{"formula": "Be-doped polar orthorhombic HfO2 (Pca2₁) with Be on 3.12% of cation sites and charge-compensating vacancies on 1.56% of O sites", "case": "one Hf31BeO63 quasi-random supercell as a single-domain (111) film, equibiaxial strain of -2%, Voigt axes set with 1 on the long axis and 3 on the polarization vector counted from the fluorite structure", "xc": "r2SCAN+rVV10", "remark": "not checked against measurements", "effective piezoelectric coefficient d33,f of a clamped film along the film normal [pm/V]": -2.39}
{"formula": "Si/Ti co-substituted Pca2₁ HfO2 (Si on 6.25% of cation sites, Ti on 6.25% of cation sites)", "case": "fully relaxed, one Hf28Si2Ti2O64 special quasirandom structure (SQS), single-domain, x_1 along the long axis and x_3 along P, with P referenced to fluorite", "xc": "r2SCAN+rVV10", "remark": "not checked against measurements; the polar phase is strongly distorted", "d33,f of a substrate-clamped film along the c axis [pm/V]": -7.40}
{"formula": "Sr-doped polar orthorhombic Hf0.5Zr0.5O2 (Pca2₁) with Sr on 6.25% of cation sites and charge-compensating vacancies on 3.12% of O sites", "case": "one Hf15Zr15Sr2O62 quasi-random supercell as a single-domain (001) film, equibiaxial strain of +2%, Voigt axes set with 1 on the long axis and 3 on the polarization vector counted from the fluorite structure", "xc": "LDA", "remark": "not checked against measurements", "effective piezoelectric coefficient d33,f of a clamped film along the film normal [pm/V]": -6.26}
{"formula": "La-doped polar orthorhombic HfO2 (Pca2₁) with La on 6.25% of cation sites and charge-compensating vacancies on 1.56% of O sites", "case": "one Hf30La2O63 quasi-random supercell as a single-domain (001) film, equibiaxial strain of 0%, Voigt axes set with 1 on the long axis and 3 on the polarization vector counted from the fluorite structure", "xc": "PBEsol", "remark": "not checked against measurements", "effective piezoelectric coefficient d33,f of a clamped film along the film normal [pm/V]": -3.91}